SnGe2O6 in C2, under biaxial strain of +2% in the (010) plane, other dimensions fixed / DFT (LDA) (remark: doubtful: it relaxed to a cell whose proportions differ from the given one's by over 8%) / hole mass (harmonic mean over directions) 3.443 m_e / energy relative to the unstrained cell 3.078 meV/atom / mean in-plane stress, positive in tension 1.836 GPa
Zr2PbBaO6 in P4/mmm / DFT-PBEsol (remark: doubtful) / hole mass (harmonic mean over directions) 1.520 m_e
cubic SnCsBr3 in Pm-3m / DFT-r2SCAN / hole mass (harmonic mean over directions) 0.064 m_e
Zn6S3SeTe2 in P3m1, under biaxial strain of +1.6% in the (0001) plane, other dimensions fixed / DFT-PBEsol / hole mass (harmonic mean over directions) 0.288 m_e / energy relative to the unstrained cell 4.515 meV/atom / mean in-plane stress, positive in tension 2.182 GPa
SnGeBi4S8 in C2/m / rVV10 (remark: doubtful) / hole mass (harmonic mean over directions) 0.461 m_e
GaSBr in Pmmn / revPBE+D3 (remark: doubtful) / hole mass (harmonic mean over directions) 0.701 m_e
Ga2BP3 in Imm2 / DFT-r2SCAN / hole mass (harmonic mean over directions) 0.244 m_e
LaSb5O12 in R-3m, +0.5% (0001) biaxial strain / DFT (LDA) (remark: doubtful) / hole mass (harmonic mean over directions) 1.933 m_e
W4S7Se in P3m1, -3% strain along [11-20], no Poisson relaxation / optB88-vdW / hole mass (harmonic mean over directions) 1.012 m_e
AlSc3N4 in P-43m / DFT-r2SCAN / hole mass (harmonic mean over directions) 1.961 m_e
AlInSc3N5 in I4mm, +2% (110) biaxial strain / DFT-PBEsol (remark: doubtful: the gap is so narrow that the bands may be inverted) / hole mass (harmonic mean over directions) 0.339 m_e
KZnLaH6 in P3m1 / revPBE / hole mass (harmonic mean over directions) 0.518 m_e